Calculations on the N2/TiN(100) adsorption system with a bare substrate (0.86 intact molecules per nm²) with r2SCAN+rVV10 (remark: the program warned about an electronic state) yield a length of the shortest adsorbate-to-surface N-Ti bond of 2.17 angstrom and a largest change in d(N–N) from the free to the adsorbed molecule of 0.015 angstrom.